DFT results

## CH<sub>5</sub>ClNO<sub>3</sub>PZn (space group P2<sub>1</sub>/c)
r²SCAN+rVV10 results
vibrational contribution to the free energy at 50 K: 180 meV atom⁻¹
vibrational contribution to the free energy at 100 K: 179 meV atom⁻¹
vibrational contribution to the free energy at 200 K: 171 meV atom⁻¹
vibrational contribution to the free energy at 298 K: 159 meV atom⁻¹
vibrational contribution to the free energy at 600 K: 96 meV atom⁻¹
vibrational contribution to the free energy at 1000 K: -27 meV atom⁻¹

## Cu<sub>7</sub>Ag (space group Fm-3m)
r2SCAN results
average linear thermal expansivity at T = 300 K: 16.1 10⁻⁶/K
average linear thermal expansion coefficient between 300 and 1000 K: 16.7 10⁻⁶/K
fully quasi-harmonic thermal expansion coefficient at 300 K: 17.9 10⁻⁶/K
thermodynamic Gruneisen parameter (300 K): 2.21
thermal pressure coefficient at 300 K: 7.1 MPa/K
zero-point volume expansion: 0.58 % of volume

## ScV2O6 (space group Cm)
r²SCAN+U and HSE06 results
C<sub>11</sub>: 71.2 GPa
C<sub>12</sub>: 9.5 GPa
C<sub>13</sub>: 35.2 GPa
C<sub>22</sub>: 160 GPa
C<sub>23</sub>: 71.5 GPa
C<sub>33</sub>: 112 GPa

## Sr<sub>2</sub>AgSbO<sub>6</sub> (space group P2<sub>1</sub>/c), for T = 600 K
r2SCAN results
lattice heat conductivity: 2.3 W m⁻¹ K⁻¹
monoisotopic lattice thermal conductivity: 2.3 W m⁻¹ K⁻¹
κ<sub>ph</sub> with boundary scattering for 100 nm grains: 2.1 W m⁻¹ K⁻¹
phonon thermal diffusivity: 0.85 mm²/s
isochoric heat capacity per unit volume: 2.75 MJ/(m³ K)
mode-heat-capacity-weighted average anharmonic linewidth as a percentage of frequency: 5.4

## Ba<sub>3</sub>HfF<sub>10</sub> (space group Cmcm)
r2SCAN results
ΔE<sub>hull</sub>: 4 meV atom⁻¹
cohesive energy E<sub>c</sub>: 5.74 eV atom⁻¹
density ρ: 5.84 g cm⁻³
ΔH<sub>f</sub> (incl. SOC): -4.216 eV atom⁻¹

## AgScO<sub>2</sub> (space group P6<sub>3</sub>/mmc)
r2SCAN results
average phonon frequency of the Ag atoms: 108 cm-1
average phonon frequency of the Sc atoms: 274 cm-1
average phonon frequency of the O atoms: 435 cm-1

## Mn5CrO8 (space group C2/m)
r²SCAN+U results
Mn root mean square displacement (1D RMSD) at 0 K: 0.040 angstrom
Cr root mean square displacement (1D RMSD) at 0 K: 0.037 angstrom
O root mean square displacement (1D RMSD) at 0 K: 0.054 angstrom

## Na<sub>2</sub>NiO<sub>2</sub> (space group Cmc2<sub>1</sub>), for T = 300 K
r²SCAN+U results
median group speed of heat-carrying modes in the direction of poorest heat conduction: 2.3 km s⁻¹
median lifetime of the phonons responsible for heat conduction along the hardest heat-flow direction: 3.2 ps

## OsGa<sub>3</sub> (space group P4<sub>2</sub>/mnm), for T = 300 K
r2SCAN results
ω at 50% κ<sub>ph</sub> accumulation (100 nm grains): 65 cm-1
ω at 90% κ<sub>ph</sub> accumulation (100 nm grains): 137 cm-1

## YAgSnS<sub>4</sub> (space group Imma)
r2SCAN results
static ε<sub>r</sub>: 14

## monoclinic Li<sub>3</sub>BN<sub>2</sub>
r2SCAN results
rms displacement u<sub>rms</sub> of N along [100] at T = 298 K: 0.092 angstrom
√⟨u_b²⟩ of N at 298 K: 0.103 angstrom
N c-axis RMS displacement at 298 K: 0.107 angstrom

## Bi<sub>3</sub>SbO<sub>7</sub> (space group P-1), hole-type charge carriers
HSE06 with spin–orbit coupling results
highest power factor normalised by the relaxation time at 300 K: 11 ×10¹⁰ W/(m K² s)
highest power factor normalised by the relaxation time at 600 K: 12 ×10¹⁰ W/(m K² s)
highest power factor normalised by the relaxation time at 900 K: 13 ×10¹⁰ W/(m K² s)